Calculated properties

optB88-vdW run on monoclinic intermetallic Nb3Cr in C2/m (remark: doubtful: it includes the strain energy of another functional's geometry) finished: formation energy per atom = 0.08 eV atom⁻¹
HISS run on A15 Cr3Rh, +3% shear strain between [110] and [001] finished: density of states N(E) averaged over approximately E_F ± 0.2 eV = 0.703 states/eV per atom
r2SCAN meta-GGA run on In3Ga2As3Sb2 in Imm2, +1.5% uniaxial strain along [010] finished: largest Ga–ligand distance in the first coordination shell = 2.660 angstrom, ⟨ε_⊥⟩ = -0.389 %
HSE06+D3(BJ) run on C2HgN2Se2 in P21/c finished: reciprocal of the direction-averaged inverse hole effective mass = 1.140 m0
LDA (VWN) run on tetragonal vanadium nickel germanide VNi2Ge in I4/mmm finished: magnetic moment per atom = 0.14 μB per atom
LDA+U run on Ti3SbO2 in P-3m1, at 12 GPa finished: cell volume per atom = 11.7 Å³/atom
DFT (PBEsol) run on RhPdAs in P4/nmm, -0.8% uniaxial strain along [100] finished: cell volume per atom = 15.2 Å³/atom
r2SCAN meta-GGA run on tetragonal intermetallic CsCd4Bi3 in P4/mmm finished: lattice constant a = 4.846 angstrom, unit-cell parameter c = 11.69 angstrom, crystallographic density D_x = 7.316 g/cm3, mean distance to the closest neighbouring atom = 3.120 angstrom, shortest Cd nearest-neighbour distance = 2.965 angstrom, largest Cd–ligand distance in the first coordination shell = 3.860 angstrom
r2SCAN+D3(BJ) run on C10H10Ru in Pnma, +4.5% shear strain between [100] and [001] finished: effective mass of electrons = 1.38 m0
HSE06 hybrid DFT run on rhombohedral NaO3I in R3m finished: calculated minimum direct energy gap = 3.337 eV
DFT-LDA run on monoclinic manganese chromium telluride Mn2CrTe6 in C2/m (remark: doubtful: it includes the strain energy of another functional's geometry) finished: formation energy per atom = -0.06 eV atom⁻¹
DFT (PBEsol) run on tetragonal LiGaGeSe4 in I-4 finished: calculated bandgap = 1.71 eV
revTPSS run on orthorhombic calcium zinc oxide CaZnO2 in Pmmn finished: effective mass of electrons = 0.29 m0
PET-OMat-S (machine-learned potential) run on monoclinic ordered Mn8Si0.5Ge0.5 in C2/m finished: cell volume per atom = 11.1 Å³/atom
HSE06 hybrid DFT run on tetragonal MgAu2SiS4 in I-42m finished: effective mass of electrons = 0.20 m0
HSE06 hybrid DFT run on Rh3IrAl4 in P4/mmm finished: bulk elastic modulus = 228 GPa